Simulation summary

Formula, Symmetry, Case, Functional, Remark, Highest filled level above the bulk valence band (with a bulk gap of 1.36 eV) [eV], Lowest empty level above the bulk valence band (with a bulk gap of 1.36 eV) [eV]
cubic gallium monoarsenide (GaAs), F-43m, "undissociated screw dislocation, Burgers vector 1/2⟨110⟩, line along ⟨110⟩, lowest core structure found, dipole array with cores 20 Å apart", HSE06 on r2SCAN geometries, this method missed its lab check, 0.13, 1.21